DFT results

Si₃N₄ (amorphous, 4.3 F and 4.3 NH per nm² of surface), reaction N-H* + Hf(NMe2)4 → N-Hf(NMe2)3* + HNMe2 (Hf(NMe2)4 = tetrakis(dimethylamido)hafnium), A = 1.16 nm², P = 10 Pa | transition-state theory on r2SCAN+rVV10 (remark: this method missed its lab check on sticking probabilities; crowded by its periodic images; its edge-sharing tetrahedra may be unusually reactive; one patch of a glass that a learned potential made; the slab has a lower form; with estimated vibrations) | log10 of the site-normalised net rate (s⁻¹) at 150 °C, parallel reactions not considered: 3.5 | log10 of the site-normalised net rate (s⁻¹) at 250 °C, parallel reactions not considered: 1.7 | log10 of the site-normalised net rate (s⁻¹) at 350 °C, parallel reactions not considered: 0.5 | log10 of the site-normalised net rate (s⁻¹) at 450 °C, parallel reactions not considered: -0.4
clean W(110), reaction SiH2(NEt2)2 → SiH(NEt2)2* + H* (SiH2(NEt2)2 = bis(diethylamino)silane) at a full inhibitor layer of aniline (bound by aniline → C6H6N* + ½ H2; 2.0 per nm²), less one molecule per cell,, A = 1.48 nm², P = 10 Pa | transition-state theory on rev-vdW-DF2//r2SCAN+rVV10 (remark: not checked against measurements; assumes that the H is carried off; with estimated vibrations) | log10 of the site-normalised net rate (s⁻¹) at 150 °C, parallel reactions not considered: 4.3 | log10 of the site-normalised net rate (s⁻¹) at 250 °C, parallel reactions not considered: 4.2 | log10 of the site-normalised net rate (s⁻¹) at 350 °C, parallel reactions not considered: 4.2
Cu₂O(100) with 5.6×10¹⁴ cm⁻² bridging OH (copper native oxide model), reaction Ru(tmm)(CO)3 → Ru(tmm)(CO)2* + CO (Ru(tmm)(CO)3 = tricarbonyl(trimethylenemethane)ruthenium) at a full inhibitor layer of (dimethylamino)trimethylsilane (bound by SiMe3(NMe2) + H* → SiC3H9* + C2H7N; 2.8 per nm²), A = 1.43 nm², P = 10 Pa | transition-state theory on r2SCAN+rVV10 (remark: not checked against measurements; from a constrained structure, not a true saddle; the final products' energy is unknown; with estimated vibrations) | log10 of the site-normalised net rate (s⁻¹) at 150 °C, parallel reactions not considered: -41.8 | log10 of the site-normalised net rate (s⁻¹) at 250 °C, parallel reactions not considered: -34.1 | log10 of the site-normalised net rate (s⁻¹) at 350 °C, parallel reactions not considered: -28.8
amorphous SiO₂ with a methylated surface, used as a model of SiOCH, having 2.8 Si-CH₃ and 1.4 OH per square nanometer, reaction OH* + OctPO3H2 → C8H18O3P* + H2O (OctPO3H2 = octylphosphonic acid), A = 2.90 nm², P = 10 Pa | transition-state theory on ωB97M-V//r2SCAN+rVV10 (remark: r2SCAN+rVV10 missed its lab check on sticking probabilities; one patch of a glass that a learned potential made; the slab may have a lower form) | log10 of the site-normalised net rate (s⁻¹) at 150 °C, parallel reactions not considered: 2.4 | log10 of the site-normalised net rate (s⁻¹) at 250 °C, parallel reactions not considered: 1.4 | log10 of the site-normalised net rate (s⁻¹) at 350 °C, parallel reactions not considered: 0.4 | log10 of the site-normalised net rate (s⁻¹) at 450 °C, parallel reactions not considered: -0.4
amorphous HfO2 with 6.7 OH per nm², reaction [C5H7O2]* + HfCp2Cl2 → Cl* + [C5H7O2]Hf(C5H5)2Cl* (HfCp2Cl2 = dichlorobis(cyclopentadienyl)hafnium) at a full inhibitor layer of acetylacetone (enol) (bound by Hacac + OH* → C5H7O2* + H2O; 3.3 per nm²), less one molecule per cell,, 1.19 nm² cell, gas at 10 Pa | transition-state theory on HSE06-D3(BJ)//r2SCAN+rVV10 (remark: not checked against measurements; one patch of a glass that a learned potential made; the product can fall back, so it assumes a further step that takes 1 s; with estimated vibrations) | log10 of the site-normalised net rate (s⁻¹) at 150 °C, parallel reactions not considered: -11.4 | log10 of the site-normalised net rate (s⁻¹) at 250 °C, parallel reactions not considered: -11.8 | log10 of the site-normalised net rate (s⁻¹) at 350 °C, parallel reactions not considered: -12.1
clean Ru(0001), reaction [C5H5N]* + Ru(dmbd)(CO)3 → [C5H5N]Ru(dmbd)(CO)2* + CO (Ru(dmbd)(CO)3 = tricarbonyl(2,3-dimethylbutadiene)ruthenium) at a full inhibitor layer of pyridine (bound by pyridine → pyridine*; 2.5 per nm²), A = 1.57 nm², P = 10 Pa | transition-state theory on optB88-vdW//r2SCAN+rVV10 (remark: not checked against measurements; from a constrained structure, not a true saddle; with estimated vibrations) | log10 of the site-normalised net rate (s⁻¹) at 150 °C, parallel reactions not considered: -13.2 | log10 of the site-normalised net rate (s⁻¹) at 250 °C, parallel reactions not considered: -11.2 | log10 of the site-normalised net rate (s⁻¹) at 350 °C, parallel reactions not considered: -9.9
clean Mo(110), reaction MoCl5 → MoCl4* + Cl* at a full inhibitor layer of butylphosphonic acid (bound by BuPO3H2 → PC4H10O3* + ½ H2; 5.9 per nm²), less one molecule per cell,, A = 1.54 nm², P = 10 Pa | transition-state theory on r2SCAN+rVV10 (remark: not checked against measurements; a product has no bond to the surface, and might desorb; an unconfirmed saddle; each molecule is taken to wait as the bound ion; the adsorbed precursor is ionized, so this holds only at about one per cell; the inhibitors move aside, over an unknown barrier; the product can fall back, so it assumes a further step that takes 1 s; the reference layer relaxed to a lower form; with estimated vibrations) | log10 of the site-normalised net rate (s⁻¹) at 250 °C, parallel reactions not considered: -2.6 | log10 of the site-normalised net rate (s⁻¹) at 400 °C, parallel reactions not considered: -2.3 | log10 of the site-normalised net rate (s⁻¹) at 550 °C, parallel reactions not considered: -2.2
amorphous Al₂O₃ with 7.2 OH/nm², reaction Ru(dmbd)(CO)3 → Ru(dmbd)(CO)2* + CO (Ru(dmbd)(CO)3 = tricarbonyl(2,3-dimethylbutadiene)ruthenium), A = 1.11 nm², P = 10 Pa | transition-state theory on ωB97M-V//r2SCAN+rVV10 (remark: r2SCAN+rVV10 missed its lab check on sticking probabilities; one patch of a glass that a learned potential made; the slab has a lower form) | log10 of the site-normalised net rate (s⁻¹) at 150 °C, parallel reactions not considered: -7.7 | log10 of the site-normalised net rate (s⁻¹) at 250 °C, parallel reactions not considered: -6.6 | log10 of the site-normalised net rate (s⁻¹) at 350 °C, parallel reactions not considered: -5.7 | log10 of the site-normalised net rate (s⁻¹) at 450 °C, parallel reactions not considered: -5.1
clean Cu(111), reaction Hf(NMe2)4 → C8H23HfN4* + H* (by C-H scission; Hf(NMe2)4 = tetrakis(dimethylamido)hafnium) at a full inhibitor layer of acetic acid (bound by AcOH → C2H3O2* + ½ H2; 6.7 per nm²), A = 1.48 nm², P = 10 Pa | transition-state theory on optB88-vdW//r2SCAN+rVV10 (remark: not checked against measurements; assumes that the H is carried off; the inhibitors move aside, over an unknown barrier; with estimated vibrations) | log10 of the site-normalised net rate (s⁻¹) at 150 °C, parallel reactions not considered: -12.5 | log10 of the site-normalised net rate (s⁻¹) at 250 °C, parallel reactions not considered: -11.1 | log10 of the site-normalised net rate (s⁻¹) at 350 °C, parallel reactions not considered: -10.2
clean (100)-oriented TiN surface, reaction [C5H4N]* + MoCl5 → Cl* + [C5H4N]MoCl4* at a full inhibitor layer of pyridine (bound by pyridine → C5H4N* + ½ H2; 4.5 per nm²), A = 1.78 nm², P = 10 Pa | transition-state theory on optB88-vdW//r2SCAN+rVV10 (remark: not checked against measurements; a structure isn't fully relaxed; each molecule is taken to wait as the bound ion; from a constrained structure, not a true saddle; its electronic state is in doubt; the adsorbed precursor is ionized, so this holds only at about one per cell; the final products' energy is unknown; with estimated vibrations) | log10 of the site-normalised net rate (s⁻¹) at 250 °C, parallel reactions not considered: -26.8 | log10 of the site-normalised net rate (s⁻¹) at 400 °C, parallel reactions not considered: -18.3 | log10 of the site-normalised net rate (s⁻¹) at 550 °C, parallel reactions not considered: -13.2